DFT results

- P at the Ir Σ3 (111)[1-10] symmetric tilt GB (fcc), on an Ir site at a distance of 2.2 Å from the grain boundary plane, 1 solute atom per 0.77 nm² of boundary: DFT (r2SCAN) (remark: this method missed its lab check) segregation energy from a substitutional site in bulk Ir (negative if bound) -0.17 eV